Within HSEsol, a slab cut parallel to the (110) plane of ZnO (~9 Å thick, outermost Zn replaced by Fe) is found to have a largest on-site spin moment of 3.627 Bohr magnetons.